Simulation summary

crystal; symmetry; case; method; work function [eV]
(010) NiCuAl surface; Cmcm; 17.6 Å film; DFT (LDA); 4.96
(11-20) TiSe surface; P-6m2; 11.8 Å film; optB86b-vdW; 3.97